HISS run on trigonal W2NiCoP4 in P-3m1, (11-20) slab, 8.2 Å thick film (remark: doubtful: it includes the strain energy of another functional's geometry) finished: specific surface energy = 2.7 J/m^2
optB88-vdW run on monoclinic TaTiO4 in P2/c, (0 0 1) slab, 10.0 Å thick film finished: specific surface energy = 1.6 J/m^2
r2SCAN run on rhombohedral YMg5 in R32, (10-10) slab, 8.0 Å thick film (remark: doubtful: it includes the strain energy of another functional's geometry) finished: specific surface energy = 0.8 J/m^2
r2SCAN run on tetragonal Fe2MnF8 in I-42m, (1 0 1) slab, 13.0 Å thick film (remark: not the ground state) finished: specific surface energy = 0.6 J/m^2
r²SCAN+SOC run on rhombohedral TiWHf2C4 in R3m, (11-20) slab, 4.7 Å thick film (remark: doubtful: it includes the strain energy of another functional's geometry) finished: specific surface energy = 3.6 J/m^2
r2SCAN run on TiMn2Sb in Fm-3m, (110) surface, 8.5 Å film (remark: doubtful) finished: specific surface energy = 1.1 J/m^2
r2SCAN run on triclinic BaSiTe3 in P-1, (1 0 0) slab, 5.6 Å thick film finished: specific surface energy = 0.1 J/m^2
r2SCAN run on orthorhombic Ni4Pt3Fe in Immm, (0 1 0) slab, 3.7 Å thick film finished: specific surface energy = 2.3 J/m^2
PET-OMat-S (machine-learned potential) run on clinopyroxene FeNaGe2O6, (0 0 1) slab, 10.5 Å thick film (remark: not the ground state) finished: specific surface energy = 1.0 J/m^2
MACE-MPA-0 (machine-learned potential) run on ScVSb in Pnma, (100) surface, 10.7 Å film finished: specific surface energy = 1.6 J/m^2
HSE06 run on tetragonal Al4Rh5Zr in P4/mmm, (1 1 0) slab, 8.4 Å thick film (remark: doubtful: it includes the strain energy of another functional's geometry) finished: specific surface energy = 2.2 J/m^2
r2SCAN run on rhombohedral Ni2SrGe in R-3m, (10-10) slab, 9.4 Å thick film finished: specific surface energy = 1.5 J/m^2